crystal  space group  functional  bulk modulus B [GPa]
CaAgSi  Imm2  DFT (r2SCAN)  69